Simulation summary

a free-standing (-111) film of 6 cation layers cut from monoclinic (P21/c) ZrO2, bare, doped with 1 Ca for Zr and 1 O vacancy per 44 Å² cell, dopants in the outermost cation layer
functional: r2SCAN+rVV10
remark: this method missed its lab check
segregation energy from the film's middle (negative if favorable): -2.061 eV per Ca